DFT results

Sr3Fe2O5 (space group Immm) was studied in SevenNet-0 (machine-learned potential), where its softest optical mode frequency at q = 0 (negative if unstable) equals 56.54 1/cm. FeTi2P2Cl2 (space group Cm) was studied in PET-OMat-S (machine-learned potential), where its softest optical mode frequency at q = 0 (negative if unstable) equals 119.0 1/cm. ordered NiS0.5Se0.5 (space group P-6m2) was studied in PET-OMat-S (machine-learned potential), where its softest optical mode frequency at q = 0 (negative if unstable) equals 96.95 1/cm. W2MoGeSi5 (space group Cm) was studied in PET-OMat-S (machine-learned potential), where its softest optical mode frequency at q = 0 (negative if unstable) equals 128.1 1/cm. ZrTa4C5 (space group C2/m) was studied in PET-MAD-S 1.6 (machine-learned potential), where its softest optical mode frequency at q = 0 (negative if unstable) equals 78.44 1/cm. Within PBEsol, PtGeO3 (space group Cc) is found to have a softest optical mode frequency at q = 0 (negative if unstable) of 91.63 1/cm. Within PBEsol, CsRbSnF6 (space group P3m1) is found to have a softest optical mode frequency at q = 0 (negative if unstable) of 46.17 1/cm. NbW2Mo (space group Imm2) was studied in PET-OMAD-S (machine-learned potential), where its softest optical mode frequency at q = 0 (negative if unstable) equals 143.0 1/cm. ZrSnS2Se2 (space group P2/m) was studied in LDA, where its softest optical mode frequency at q = 0 (negative if unstable) equals 32.10 1/cm. ordered Pt2Ge0.5Si0.5 (space group C2/m) was studied in PET-OMAD-S (machine-learned potential), where its softest optical mode frequency at q = 0 (negative if unstable) equals 43.01 1/cm. MgSiO3 (magnesium metasilicate) (space group C2/m) was studied in PBE, where its softest optical mode frequency at q = 0 (negative if unstable) equals 163.6 1/cm. Si3GeSn2 (space group Imm2) was studied in PBE, where its softest optical mode frequency at q = 0 (negative if unstable) equals 58.55 1/cm. MnCoB2 (space group Pmn21) was studied in SevenNet-l3i5 (machine-learned potential), where its softest optical mode frequency at q = 0 (negative if unstable) equals 173.4 1/cm. YLuSe2F2 (space group R-3m) was studied in PET-MAD-S 1.6 (machine-learned potential), where its softest optical mode frequency at q = 0 (negative if unstable) equals 45.27 1/cm. YScInN3 (space group I4mm) was studied in PBEsol, where its softest optical mode frequency at q = 0 (negative if unstable) equals 108.2 1/cm. LaCo2Ge (space group R-3m) was studied in LDA, where its softest optical mode frequency at q = 0 (negative if unstable) equals 80.28 1/cm. Within PET-MAD-S 1.6 (machine-learned potential), ordered TiGa0.5Al0.5 (space group Pmmm) is found to have a softest optical mode frequency at q = 0 (negative if unstable) of 146.5 1/cm. Within SevenNet-l3i5 (machine-learned potential), Ba2Bi2O2Se3 (space group C2/m) is found to have a softest optical mode frequency at q = 0 (negative if unstable) of 41.51 1/cm. Within PET-MAD-S 1.6+D3(BJ) (machine-learned potential), Al4BSb5 (space group Imm2) is found to have a softest optical mode frequency at q = 0 (negative if unstable) of 53.75 1/cm. Within PET-OMAD-S (machine-learned potential), ScNbC2 (space group R-3m) is found to have a softest optical mode frequency at q = 0 (negative if unstable) of 203.5 1/cm. Within MACE-MPA-0 (machine-learned potential), BaAu2PbO4 (space group C2/m) is found to have a softest optical mode frequency at q = 0 (negative if unstable) of 38.73 1/cm. Within PBEsol, Ga2CO (space group R3m) is found to have a softest optical mode frequency at q = 0 (negative if unstable) of 112.3 1/cm. Within MACE-MPA-0 (machine-learned potential), InBP2 (space group R3m) is found to have a softest optical mode frequency at q = 0 (negative if unstable) of 83.08 1/cm. Within PBE, TiNb3C2N2 (space group P-6m2) is found to have a softest optical mode frequency at q = 0 (negative if unstable) of 106.6 1/cm.